Q: What does HSE06 give for a Sn$_\text{Nb}$ center in WC-type NbN (1 in 18)?
A: The DOS near E$_F$ (about ±0.4 eV) is 0.159 states/eV per atom.

Q: What does TM give for the YbBr$_2$ (110) surface (space group Pbcn) (10.1 Å film) (remark: 4f levels left out)?
A: The ionization potential is 7.1 eV.

Task: estimate the PBEsol result for a thin (100)-oriented layer of Rh$_6$CoPt$_2$ (about 11 Å thick (on the ordered crystal's own axes), with Ir for the outermost Rh).
Answer: DOS near E$_F$ (about ±0.2 eV) 1.558 states/eV per atom, spin polarization around the Fermi energy -0.73 % and largest single-site spin moment (m$_{max}$) 1.829 Bohr magnetons

Task: estimate the HSE06 result for the SrRuNiO$_6$ (11-20) surface (space group P312) (5.0 Å film).
Answer: total magnetic moment per atom 0.4 μB/atom

Task: estimate the PET-OMAD-S (machine-learned potential) result for NaLi$_2$Au$_3$C$_6$ (space group R32).
Answer: heat of formation 0.3 eV per atom

Task: estimate the PBEsol result for a neutral Cd-on-Hg antisite in Cd2HgSe3 (space group P21) (24-atom cell).
Answer: theoretical E$_{LUMO}$ − E$_{HOMO}$ 0.115 eV and theoretical maximum bandgap in the neighbourhood of the Fermi energy 0.222 eV

Q: What does PET-MAD-S 1.6+D3(BJ) (machine-learned potential) give for Mg substituting for Bi in Fr2AgBiCl6 (space group Fm-3m) (1 in 4)?
A: The ΔE$_{sub}$ is -3.9 eV.

Q: What does MS-PBEl give for the Au$_3$Cu (110) surface (space group Pmmm) (8.1 Å film) (remark: doubtful: it includes the strain energy of another functional's geometry)?
A: The surface energy σ is 1.2 J/m².